DFT results

(-111)-oriented monoclinic HfO2 after surface hydroxylation (2.3 × 10¹⁴ terminal and 2.3 × 10¹⁴ bridging OH groups/cm²), C atom (in C9H17HfN2; bonded to 3 H and N; one of 4 alike) of the adsorbed product of the step O-H* + HfCp(NMe2)3 → O-Hf(C5H5)(NMe2)2* + HNMe2, coverage 0.76 per nm²; HSE06 ΔSCF on r2SCAN+rVV10 geometries (remark: not checked against measurements; the product may have lower forms); core-level C 1s binding-energy shift (relative to C bonded to 3 H and N in gaseous HfCp(NMe2)3) -0.50 eV